tetragonal Sn2PbSrO6 (I-42m, No. 121), biaxially strained by +3% in the (100) plane | MN15-L | theoretical smallest direct gap: 2.898 eV
orthorhombic WYO4 (Cmmm, No. 65), biaxially strained by -1.5% in the (010) plane | PBEsol (remark: doubtful) | energy relative to the unstrained cell: 9.995 meV/atom
C8H26Al2N4 (P-1) | LDA (remark: doubtful: it includes the strain energy of another functional's geometry) | formation energy: -0.30 eV/atom
orthorhombic Al6IrNi3Pt2 (Amm2, No. 38) | PET-OMat-S (machine-learned potential) | lowest optical phonon at the zone centre (negative if imaginary): 47.70 cm⁻¹
orthorhombic AgCuLa2Ba2O8 (Amm2, No. 38) | PBEsol | formation energy: -2.20 eV/atom
UNiGa5 (P4/mmm) | PET-OMat-S (machine-learned potential) (remark: not the ground state) | formation energy: -0.33 eV/atom
orthorhombic CuIr2Zr3 (Cmmm, No. 65) | PBEsol | density of states within about 0.2 eV of the Fermi level: 0.621 states/eV per atom
rhombohedral Al4CuRh2 (R-3m, No. 166) | vdW-DF | density of states within about 0.2 eV of the Fermi level: 0.283 states/eV per atom
hexagonal Co6MgAs4 (P-6m2, No. 187) | AM05 | density of states within about 0.4 eV of the Fermi level: 0.694 states/eV per atom
Ga5Al3Bi8 (R3m) | PET-OMAD-S (machine-learned potential) (remark: without LO-TO splitting) | highest zone-center phonon frequency: 291 cm-1
TaMnCo2 (P4/mmm), spins parallel | PBEsol | volume: 12.0 Å³/atom
Cu3AgZn2Si2Se8 (C2) | r2SCAN | theoretical band gap: 0.74 eV
cubic PdPtNi6 (Fm-3m, No. 225) | PBEsol+DMFT | theoretical band gap: 0.00 eV
alpha-Pd3Nb, biaxially strained by +1.5% in the (110) plane | PBEsol | density of states within about 0.2 eV of the Fermi level: 0.477 states/eV per atom | mean Fermi velocity: 4.503 10⁵ m/s | energy relative to the unstrained cell: 8.057 meV/atom | mean in-plane stress, positive in tension: 5.925 GPa
cubic Cu3W (Fm-3m, No. 225) | PET-OMat-S (machine-learned potential) | volume: 12.9 Å³/atom
monoclinic BiLi3O4 (P2/c, No. 13) | r2SCAN (remark: doubtful) | hole mass (harmonic mean over directions): 1.821 m_e
tetragonal MnCuSrGe2 (I-4m2, No. 119) | LDA | formation energy: -0.31 eV/atom
cubic CdCu7 (Fm-3m, No. 225) | HSE06 | formation energy: 0.03 eV/atom
In2TeSe, atomically thin sheet | GW (G₀W₀@HSE06) | theoretical band gap: 2.69 eV
orthorhombic Al4NiPt2Ru (Cmmm, No. 65) | PET-OMat-S (machine-learned potential) | lowest optical phonon at the zone centre (negative if imaginary): 74.20 cm⁻¹
hexagonal SrBa2I6 (P-62m, No. 189), -1.6% uniaxial deformation along [11-20] | r2SCAN | energy relative to the unstrained cell: 0.905 meV/atom | uniaxial stress, positive in tension: -0.434 GPa
monoclinic Cr2V2C3 (C2/m, No. 12), biaxially strained by +1.5% in the (001) plane, cell otherwise fixed | PBEsol | density of states within about 0.2 eV of the Fermi level: 0.674 states/eV per atom | energy relative to the unstrained cell: 7.127 meV/atom | mean in-plane stress, positive in tension: 8.297 GPa
Ge2H6Cl5SeTa (Cmc21) | HSE06+D3 | density: 3.022 g/cm³ | mean distance to the nearest neighbour: 1.895 Å | lattice constant a: 8.536 Å | lattice constant b: 13.34 Å | lattice constant c: 11.36 Å | mean distance from the Ge site to its 3 nearest neighbours: 1.515 Å
monoclinic GaFeO4 (P21/c, No. 14) | r2SCAN (remark: not the ground state) | net magnetic moment: 0.50 μB/atom